compound, space group, system, functional, remark, formation energy [eV]
cobalt nickel silicide (CoNiSi₄), R3̄m, "neutral Ni-on-Co antisite defect (Ni_Co), supercell size: 24 atoms, reference: pure elements", LDA, doubtful: it includes the strain energy of another functional's geometry, 0.51
Ti₄C₃N, R3̄m, "neutral C monovacancy (V_C) (site 2 of 2), supercell size: 32 atoms, reference: pure elements", SevenNet-0 (machine-learned potential), -, 0.70
Sn₄Ge₂HfSiO₁₆, Fmmm, "neutral Sn monovacancy (V_Sn) (site 2 of 2), supercell size: 24 atoms, reference: pure elements", PBE, doubtful, 10.88
PtHg2GaPb2, R-3m, "neutral Pt-on-Ga antisite, 24-atom cell, from the pure elements", r2SCAN, doubtful: it includes the strain energy of another functional's geometry, -0.21